When SiGe [Pmma] is calculated with GFN1-xTB (tight binding), the volume per atom is 23.1 Å³ per atom.